Within PET-OMat-S+D3(BJ) (machine-learned potential), VBi2SbO8 in I-4 (remark: doubtful: the cell and its end members may not have kept one structure) is found to have an energy of mixing ΔE_mix (reference states: BiVO4 and BiSbO4, both in space group I41/a) of 13.37 meV/atom.